Computed values

1. defective BaTiO3 in the perovskite structure with 1 O vacancy and 2 Ti-site In per 8 f.u., lowest-energy configuration found, zero stress, space group P1: r²SCAN+rVV10 (remark: not checked against measurements) effective CN of In atoms 5.9, Δr_max(In) from the ideal site 0.05 Å, mean titanium–ligand distance 1.919 Å, shortest Ti bond length 1.835 Å, effective CN of Ti atoms 4.9, Δr_max(Ti) from the ideal site 0.24 Å